r2SCAN gives Y16HfN19 (P4mm) a magnetic moment per atom of 0.00 μB per atom.
r2SCAN+rVV10 predicts that ZnBeS2 (Pmc2_1) has a B_0 of 89 GPa.
PBEsol predicts that V5Re4S (Cmcm) has a B_0 of 282 GPa.
the study of a defect (r2SCAN+rVV10, against HSE06's band edges) predicts that a N dopant on an O site (N_{O}) in HfZr3Sn4O12 (Pc) has a ΔH_f of the defect at E_F = E_VBM + E_g/2 in its most favorable growth limit of 1.91 eV.
r2SCAN gives double perovskite Sr2SmSbO6 (remark: 4f moments left out) a magnetic moment per atom of 0.00 μB per atom.
r2SCAN+rVV10 gives In2S (P6_3/mmc) a V/N of 25.2 A^3/atom.
r2SCAN+rVV10 gives LiCu2PSe4(101) (I-4) a surface formation energy of 0.45 J m⁻².
r2SCAN gives SrAl2Ge2 (P-3m1) a shear modulus of 45 GPa and an elastic modulus (E) of 108 GPa.